PBEsol predicts that tetragonal TiAgAl₂ in No. 123 has an elastic Debye temperature θD of 453.4 K. r2SCAN gives face-centered cubic Ag an elastic Debye temperature θD of 218.8 K. When it is measured, the Debye temperature is 215 K (fcc, 298 K). PBEsol gives Sr2Si in Pnma an elastic Debye temperature θD of 238.3 K. PBEsol gives tetragonal NbSiC₂ in No. 115 an elastic Debye temperature θD of 445.0 K. r2SCAN gives CoCuAl2 in Fm-3m an elastic Debye temperature θD of 510.4 K. PBEsol gives tetragonal Mg₂ZnO₃ in No. 139 an elastic Debye temperature θD of 733.7 K. PBEsol gives tetragonal MgGeN₂ in No. 122 an elastic Debye temperature θD of 619.1 K. PBEsol predicts that rhombohedral TaHfC₂ in No. 166 has an elastic Debye temperature θD of 582.6 K. PBEsol predicts that rhombohedral NbTiN₂ in No. 160 has an elastic Debye temperature θD of 491.3 K. PBEsol gives YAlN2 in P3m1 an elastic Debye temperature θD of 438.3 K. PBEsol predicts that Mg2HgSSe2 in I-4m2 has an elastic Debye temperature θD of 204.1 K. PBEsol gives B2 CoGa an elastic Debye temperature θD of 419.9 K. PET-OMAD-S (machine-learned potential) predicts that cubic Li₄H₃Cl in No. 221 has an elastic Debye temperature θD of 710.2 K. PBEsol gives Al2S3 in Cc an elastic Debye temperature θD of 379.5 K. LDA predicts that tetragonal AlBP₂ in No. 115 has an elastic Debye temperature θD of 712.1 K. PET-OMAD-S (machine-learned potential) gives CuAg3Br4 in Pm-3m an elastic Debye temperature θD of 148.4 K.